{"formula": "Au2CuSn3", "sg": "C2/m, #12", "xc": "GGA-PBEsol", "formation energy from the elements [eV atom⁻¹]": -0.17}
{"formula": "HfTiSnSe3S3", "sg": "Cm, #8", "xc": "r²SCAN+D3(BJ)", "formation energy from the elements [eV atom⁻¹]": -1.17}
{"formula": "Ni10As2Te3Se", "sg": "Amm2, #38", "xc": "rev-vdW-DF2", "formation energy from the elements [eV atom⁻¹]": -0.21}
{"formula": "WMoS2Se2", "sg": "C2/m, #12", "case": "nanosheet, 1L", "xc": "rev-vdW-DF2", "remark": "doubtful: it includes the strain energy of another functional's geometry", "formation energy from the elements [eV atom⁻¹]": -0.71}
{"formula": "Rb2Cd2OSeS", "sg": "P-1, #2", "xc": "GGA-PBEsol", "formation energy from the elements [eV atom⁻¹]": -1.01}
{"formula": "Mg3Cd4ZnO8", "sg": "Pmm2", "xc": "GGA-PBEsol", "formation energy from the elements [eV atom⁻¹]": -1.68}
{"formula": "La5PtZn4", "sg": "P4/mmm", "xc": "GGA-PBEsol", "formation energy from the elements [eV atom⁻¹]": -0.42}
{"formula": "HfTiV2Se8", "sg": "C2/m, #12", "xc": "r²SCAN", "remark": "doubtful: it includes the strain energy of another functional's geometry", "formation energy from the elements [eV atom⁻¹]": -1.10}